First-principles data

DFT-r2SCAN gives CaMg6ZnO8 in P4/mmm a hole eff. mass (ab plane) of 0.94 m0 and a mh* (∥ c) of 2.2 m0.

r2SCAN+rVV10 predicts that SrAl2Se4 in Cccm has an EFG tensor eigenvalue Vzz for Sr of 2.88 ×10²¹ V/m², an EFG asymmetry (Sr) of 0.41, a Sr quadrupolar coupling constant CQ (absolute value) of 21.2 MHz, a highest NQR transition frequency for Sr of 3.49 MHz, an EFG tensor eigenvalue Vzz for Al of -0.85 ×10²¹ V/m² and an EFG asymmetry (Al) of 0.30.

DFT-r2SCAN predicts that CuZn4Ga in I4/mcm has a mean net atomic charge of Cu from Bader analysis of -0.42 e, a mean net atomic charge of Zn from Bader analysis of 0.10 e and a mean net atomic charge of Ga from Bader analysis of 0.01 e.

DFT-r2SCAN predicts that TiNiPdAl in F-43m (remark: metallic, and in good metals electrons carry most of the heat) has a bulk-to-shear modulus ratio of 3.92, a longitudinal elastic wave velocity (vl) of 5.69 km/s, a transverse acoustic velocity of 2.48 km/s, a mean acoustic wave velocity of 2.81 km/s, a Debye temperature (ΘD) of 348 K and a theoretical minimum κL of 1.0 W/mK.

DFT-r2SCAN gives Y2TaIr4Ga3 in P-4m2 an absorptive part of the interband relative permittivity at 3 eV of 12 and an absorptive part of the interband relative permittivity at 5 eV of 9.1.

DFT-r2SCAN gives Ca2GaGe in Amm2 an absorptive part of the interband relative permittivity at 0.5 eV of 1.9, an absorptive part of the interband relative permittivity at 0.75 eV of 4.4, an absorptive part of the interband relative permittivity at 1 eV of 8.5, an absorptive part of the interband relative permittivity at 1.25 eV of 7.3, an absorptive part of the interband relative permittivity at 1.5 eV of 12 and an absorptive part of the interband relative permittivity at 2 eV of 21.

DFT-r2SCAN predicts that LaZnIn2 in Cmcm has a L* of 82, a CIE 1976 a* coordinate of 0.00, a b* value of 0.00 and a CIELAB chroma C* of 1.

DFT-r2SCAN predicts that K2Na4Ge2O7 in P21 has a distance between the nearest germanium and oxygen atoms of 1.74 Å, a distance between the nearest sodium and oxygen atoms of 2.21 Å and a distance between the nearest potassium and oxygen atoms of 2.65 Å.

r2SCAN+rVV10 predicts that K2ZrSe3 in Cmcm has a mean net atomic charge of K from Bader analysis of 0.83 e, a mean net atomic charge of Zr from Bader analysis of 1.96 e and a mean net atomic charge of Se from Bader analysis of -1.21 e.

DFT-r2SCAN predicts that Ni5Zn4Al in P4/mmm has an elastic constant C11 of 243 GPa, an elastic constant C12 of 112 GPa, an elastic constant C13 of 161 GPa, an elastic constant C33 of 185 GPa, an elastic constant C44 of 125 GPa and an elastic constant C66 of 89.6 GPa.

DFT-r2SCAN predicts that Cu2PtS4 in Imma has a DOS(EF) (with SOC) of 0.40 per eV per atom and a cohesive energy per atom with spin-orbit coupling (SOC) of 3.84 eV atom⁻¹.

DFT-HSE06 gives Na2Ag2ThTe4 in C2/m a calculated band gap of 1.05 eV.